Calculations on rhombohedral Cr₃Mn₃Ni₁₆Si₇ (space group R3m) with r2SCAN yield a net magnetization of 0.32 μB per atom.
With r²SCAN+rVV10, we obtain for trigonal SnSb₂Te₃ (space group P3̄m1) a net magnetization of 0.00 μB per atom.
With r2SCAN, we obtain for orthorhombic Co₃RuGa₄ (space group Pmmm) a net magnetization of 0.00 μB per atom.
Calculations on monoclinic Ba₃Si₂As₄ (space group C2/c) with HSE06, with r²SCAN's spin-orbit correction yield a calculated band-gap energy (Eg) in the PV cell of 1.35 eV.
With r2SCAN, we obtain for tetragonal MnPt₄ (space group I4/m) a net magnetization of 0.00 μB per atom.
With r²SCANh, we obtain for scheelite-type ZrGeO₄ a net magnetization of 0.00 μB per atom.
With r2SCAN, we obtain for cubic AlTa₇N₈ (space group Fm3̄m) an E_form of -1.02 eV/atom.
With r2SCAN, we obtain for tetragonal Ag₂GaBO₄ (space group I4̄) a bulk modulus B0 of 153 GPa.